First-principles data

cyclo[CCCH2CH2CH(O)CHCH2CH2]_ad + O_ad → cyclo[CCCH2CH2CCH(O)CH2CH2]_ad + OH_ad on the (211) surface of Ir; optB88-vdW//rev-vdW-DF2 (remark: the same calculation in rev-vdW-DF2 missed its lab check; a lower path, on which other bonds change too, may exist; a much lower path may exist); activation energy relative to the separately adsorbed reactants 2.39 eV
bare rutile TiO2(110), C atom (in C3H9Si; bonded to 3 H and Si; C-Si 1.87 Å) of the adsorbed product of the step SiMe3(NMe2) → SiMe3* + NMe2*, coverage 0.87 per nm²; HSE06 ΔSCF on r2SCAN+rVV10 geometries (remark: not checked against measurements; the product may have lower forms); ΔE_B(C 1s) relative to C bound to one Si and 3 H in gaseous (CH3)3SiN(CH3)2 0.13 eV
B(OH)2-OSi(OH)3 + H3PO4 reaction in water (B–O cleavage, borosilicate glass cluster model), extra explicit waters: 2, etchant: 1 M, mechanism: associative; ωB97M-V/SMD//B3LYP-D4 (remark: this method missed its lab check; the change with temperature is unreliable); largest free energy barrier at 80 °C measured from the reactants or any preceding minimum 65.8 kJ/mol; base-10 logarithm of the per-bond Eyring rate in s⁻¹ at 80 °C and an etchant concentration of 1 mol L⁻¹ 3.1; largest free energy barrier at 160 °C measured from the reactants or any preceding minimum 82.5 kJ/mol; base-10 logarithm of the per-bond Eyring rate in s⁻¹ at 160 °C and an etchant concentration of 1 mol L⁻¹ 3.0
MoSe2 (4 layers, AbA BcB CaC BcB from bottom to top), site letters run upward through the stack, cations lowercase and anions uppercase; rev-vdW-DF2 (remark: not checked against measurements); mean on-site electrostatic potential of layer 2 with respect to that of layer 1 (layers labeled from the bottom) -43.6 mV; mean on-site electrostatic potential of layer 3 with respect to that of layer 2 (layers labeled from the bottom) -52.1 mV; mean on-site electrostatic potential of layer 4 with respect to that of layer 3 (layers labeled from the bottom) 40.7 mV
In2O3 in the amorphous phase, O atom (bonded to 3 In; 2.76 Å from the defect) at interstitial H (charge +1; as a hydroxyl; nearest metals In at 2.6 Å, In at 2.7 Å, In at 2.8 Å, In at 2.9 Å and In at 3.1 Å); r²SCAN (remark: not checked against measurements; a learned potential made the glass; without the cell's charged background, about 0.2 eV higher per unit of positive charge; with the core hole its sign may differ); O 1s XPS binding energy shift (initial-state approximation) referenced to the mean of all O sites in the defect-free film -0.05 eV; O 1s BE shift (initial state only, same atom, defective minus pristine) 0.18 eV
4H-SiC [P6_3mc, hexagonal], antimony replacing carbon (Sb(C)), at the 2b Wyckoff position with 4 Si nearest neighbours, average distance 1.88 Å; HSE06 (remark: a less sure level; may be too deep; the host's gap may be too narrow; this method missed its lab check); (0/1+) level relative to the valence band maximum 2.95 eV; (0/1+) level's depth below the conduction band minimum 0.19 eV
free-standing (011) slab of monoclinic (P21/c) Hf0.5Zr0.5O2 with 7 cation layers, clean surfaces, Hf and Zr occupying alternate lattice planes; one-shot HSE06 on r2SCAN+rVV10 orbitals and geometries (remark: not checked against measurements); surface formation energy (mean of both faces) 1.68 J/m^2; ΔE vs. bulk monoclinic (P21/c) 563.3 meV per cation
amorphous In-Ga-Zn oxide (In:Ga:Zn = 5:1:3), Zn atom (bonded to 4 O; 3.59 Å from the defect) at an O vacancy (charge 0; the missing O was bonded to 2 In, 1 Ga and 1 Zn; nearest metals In at 1.6 Å, In at 2.0 Å, Zn at 2.5 Å, Ga at 2.8 Å and Zn at 3.6 Å); HSE06 on r2SCAN geometries (remark: such values missed their lab check; a learned potential made the glass); zinc-67 quadrupolar coupling C_Q 14.0 MHz
cyclo-CH(O)CHCHCHCHCH adsorbed on Ru(10-11); rev-vdW-DF2 (remark: this method missed its lab check); E_form (ref. H2O(g), CH4(g), H2(g)) 4.13 eV
interstitial nitrogen at the coincidence-lattice interface between Si-terminated CoSi2(111) and Si-terminated 3C-SiC(111), one solute atom per 1.10 nm², with SiC strained 1.5% and 1.5% to fit a 9:13 surface-cell match at 13.9° rotation; RPBE (remark: the same calculation in r2SCAN missed its lab check; an idealized interface, with no sites tried inside the SiC); Δ(2γ_int) per solute atom in the Rice-Wang model, solute on the CoSi2 fracture surface (negative = embrittling) 0.78 eV
PF2* dissociation to PF* + F* on Si-terminated IrSi(011) (cell axes ordered b < a < c); optB88-vdW//rev-vdW-DF2 (remark: the same calculation in rev-vdW-DF2 missed its lab check); activation energy from the adsorbed reactant 0.39 eV
the gas-phase dissociation InFCl⁺ → InF⁺ + Cl; ωB97M-V//ωB97X-D3(BJ) (remark: not checked against measurements); ΔE of dissociation at 0 K 3.25 eV
amorphous In-Zn-O with In:Zn = 1:3, O atom (bonded to 2 In and 2 Zn; 2.94 Å from the defect) at an O vacancy (charge +2; the missing O was bonded to 3 In and 1 Zn; nearest metals Zn at 1.7 Å, In at 2.6 Å, In at 2.7 Å, In at 2.8 Å and Zn at 3.2 Å); r²SCAN (remark: not checked against measurements; a learned potential made the glass; includes a lasting rearrangement of the glass; without the cell's charged background, about 0.2 eV higher per unit of positive charge; with the core hole its sign may differ); O 1s XPS binding energy shift (initial-state approximation) referenced to the mean of all O sites in the defect-free film -0.10 eV; O 1s BE shift (initial state only, same atom, defective minus pristine) 0.19 eV
bare (110) face of molybdenum, bis(diethylamino)silane adsorbed on a full inhibitor layer of butanethiol (bound by BuSH → C4H9S* + ½ H2; 5.9 per nm²), less one molecule per cell,, 1.54 nm² periodic slab, gas held at 10 Pa; transition-state theory on optB88-vdW//r2SCAN+rVV10 (remark: not checked against measurements; with estimated vibrations); log10 θ_mol,eq (fractional, non-reactive) at 250 °C -8.3
hydroxylated monoclinic HfO2(-111) surface (2.3 terminal OH/nm², 2.3 bridging OH/nm²), surface Hf atom (bonded to 6 O, and to O of the adsorbate; 1.9 Å below the adsorbate-free surface's top heavy atom) beside the adsorbed product of the step O-Hf(NEt2)3* + H2O → O-Hf(NEt2)2(OH)* + HNEt2 (earlier: Hf(NEt2)4 binds at O-H and loses NEt2 as HNEt2), adsorption density 0.76 nm⁻²; r2SCAN ΔSCF on r2SCAN+rVV10 geometries (remark: its lab check passed, but had no case like this; the product may have lower forms; less sure for a transition metal in a compound); Hf 4f7/2 BE shift from the substrate signal -0.02 eV; initial-state part of BE(Hf 4f7/2) − BE(substrate Hf 4f7/2) -0.08 eV; relaxation contribution to the Hf 4f7/2 chemical shift with respect to the substrate peak 0.06 eV
B substituting for Si at the metastable form of the coincidence interface of tetragonal MoSi2(110) with O-terminated α-quartz SiO2(0001), one solute atom per 1.59 nm², with SiO2 strained 4.4% and 4% to fit a 9:7 surface-cell match at 19° rotation; RPBE (remark: not checked against measurements; an idealized interface, with no sites tried inside the SiO2; the partner has distorted; the clean interface may be only metastable; the solute relaxes over 1 Å off that site); segregation energy at the most stable site, relative to a substitutional site in bulk MoSi2 (negative = favorable segregation) -1.21 eV